We ran DFT (r2SCAN) on InGa4P2As3 [R3m, no. 160] and found that its lowest Γ-point phonon frequency excluding acoustic modes (imaginary reported as negative) is 43.64 cm-1.

When Zn2GaPN4 [I-4, no. 82] is calculated with DFT (r2SCAN), the lowest Γ-point phonon frequency excluding acoustic modes (imaginary reported as negative) is 174.4 cm-1.

We ran PET-OMat-S (machine-learned potential) on Y2Ta2GeSi [P4mm, no. 99] and found that its lowest Γ-point phonon frequency excluding acoustic modes (imaginary reported as negative) is 108.7 cm-1.

When In3AlAs2Sb2 [P3m1, no. 156] (ε = +2% along [0001], all other strain components zero) is calculated with GAM, the lowest Γ-point phonon frequency excluding acoustic modes (imaginary reported as negative) is 33.19 cm-1.

When Zn7S4Se3 [R3m, no. 160] is calculated with PET-OMat-S (machine-learned potential), the lowest Γ-point phonon frequency excluding acoustic modes (imaginary reported as negative) is 31.68 cm-1, the average lattice thermal conductivity at 300 K is 10.97 W/mK, the lattice thermal conductivity perpendicular to the c axis at 300 K is 11.81 W/mK, the lattice contribution to the c-axis thermal conductivity at 300 K is 9.290 W/mK and the mean κ_lat of the monoisotopic crystal at T = 300 K is 11.35 W/mK.

When HgZn3S4 (mercury zinc sulfide) [R3m, no. 160] is calculated with DFT-PBEsol, the lowest Γ-point phonon frequency excluding acoustic modes (imaginary reported as negative) is 29.22 cm-1.

When hcp Fe [P63/mmc, no. 194] (under biaxial strain of +0.75% in the (11-20) plane) is calculated with EAM (force field), the lowest Γ-point phonon frequency excluding acoustic modes (imaginary reported as negative) is 93.70 cm-1.

We ran PBEsol+D3(BJ) on wurtzite InSb [P63mc] and found that its lowest Γ-point phonon frequency excluding acoustic modes (imaginary reported as negative) is 23.13 cm-1.

When WFe3Si2 (tungsten iron silicide) [P4/mmm, no. 123] (under uniaxial strain of -0.75% in the [100] direction) is calculated with hybrid DFT (HSE06), the lowest Γ-point phonon frequency excluding acoustic modes (imaginary reported as negative) is 131.9 cm-1.

When MnCoSi4 (manganese cobalt silicide) [P4/mmm, no. 123] (lattice fixed to that of MnOsSi4) is calculated with DFT (r2SCAN), the lowest Γ-point phonon frequency excluding acoustic modes (imaginary reported as negative) is 115.5 cm-1.

We ran PET-OMAD-S (machine-learned potential) on chalcopyrite BeSiP2 and found that its lowest Γ-point phonon frequency excluding acoustic modes (imaginary reported as negative) is 173.5 cm-1, its average lattice thermal conductivity at 300 K is 144.5 W/mK, its lattice thermal conductivity perpendicular to the c axis at 300 K is 144.6 W/mK, its lattice contribution to the c-axis thermal conductivity at 300 K is 144.3 W/mK and its mean κ_lat of the monoisotopic crystal at T = 300 K is 146.4 W/mK.

When AuNiO2 [R-3m] is calculated with DFT (r2SCAN), the lowest Γ-point phonon frequency excluding acoustic modes (imaginary reported as negative) is 127.5 cm-1.

We ran DFT (LDA) on NbBrCl [P3m1, no. 156] (lattice fixed to that of VBrCl) (remark: doubtful: a missing or small moment may come from starting with too little spin, or none) and found that its lowest Γ-point phonon frequency excluding acoustic modes (imaginary reported as negative) is 181.4 cm-1.

When the Nb-Mn-In compound NbMn4In [F-43m, no. 216] is calculated with HSE12s, the lowest Γ-point phonon frequency excluding acoustic modes (imaginary reported as negative) is -37.01 cm-1.

We ran DFT (r2SCAN) on the Ta-Nb compound Ta3Nb2 [R-3m, no. 166] and found that its lowest Γ-point phonon frequency excluding acoustic modes (imaginary reported as negative) is 104.5 cm-1.

We ran DFT-PBEsol on CsNaS (cesium sodium sulfide) [R-3m, no. 166] and found that its lowest Γ-point phonon frequency excluding acoustic modes (imaginary reported as negative) is 46.93 cm-1.

We ran DFT (r2SCAN) on SbSO [I4/mmm, no. 139] (under uniaxial strain of +2% in the [110] direction) and found that its lowest Γ-point phonon frequency excluding acoustic modes (imaginary reported as negative) is -131.3 cm-1.

When SrIr2O6 [P-31m] (+5.4% shear strain between [11-20] and [1-100]) is calculated with DFT-PBEsol, the lowest Γ-point phonon frequency excluding acoustic modes (imaginary reported as negative) is 104.5 cm-1.

We ran DFT (r2SCAN) on Ba2AuO2Cl [R-3m] (+2% biaxial strain in the (11-20) plane) and found that its lowest Γ-point phonon frequency excluding acoustic modes (imaginary reported as negative) is 39.37 cm-1, its average high-frequency dielectric constant is 3.442 and its orientationally averaged refractive index in the long-wavelength limit is 1.855.

When the Y-V-Ir compound Y2VIr3 [R-3m, no. 166] is calculated with DFT-PBEsol, the lowest Γ-point phonon frequency excluding acoustic modes (imaginary reported as negative) is 82.15 cm-1.

When PbSi6C2Ge5 [R3m, no. 160] is calculated with DFT-PBEsol, the lowest Γ-point phonon frequency excluding acoustic modes (imaginary reported as negative) is 37.50 cm-1.

We ran DFT-PBEsol on Ba2CaScSb2 (barium calcium scandium antimonide) [P-4m2, no. 115] and found that its lowest Γ-point phonon frequency excluding acoustic modes (imaginary reported as negative) is 46.26 cm-1.

We ran DFT (r2SCAN) on Cr2AlB (chromium aluminum boride) [P63/mmc, no. 194] and found that its lowest Γ-point phonon frequency excluding acoustic modes (imaginary reported as negative) is 118.9 cm-1.

When Cs3F2Br [P-3m1, no. 164] (under biaxial strain of -4.5% in the (10-10) plane) is calculated with DFT (r2SCAN), the lowest Γ-point phonon frequency excluding acoustic modes (imaginary reported as negative) is 44.24 cm-1, the average high-frequency dielectric constant is 2.489 and the orientationally averaged refractive index in the long-wavelength limit is 1.578.